Calculated properties

GGA-PBEsol gives BeCdZnSe3 in P3m1 (remark: doubtful) a static dielectric constant of 10.2.

GGA-PBE predicts that NbScO4 in P-4m2 (pressurized to 8 GPa) has a lattice constant a of 3.480 Å, a lattice constant c of 5.141 Å, a density of 5.384 g/cm³ and a mean distance to the nearest neighbour of 2.007 Å.

PET-OMAD-S (machine-learned potential) gives Al8P4Sb3As in R3m a volume of 23.7 Å³/atom.

PBE+rVV10L predicts that FeSeS in Pmn21 (under biaxial strain of +2.4% in the (100) plane) has a lowest optical phonon at the zone centre (negative if imaginary) of 153.1 cm⁻¹.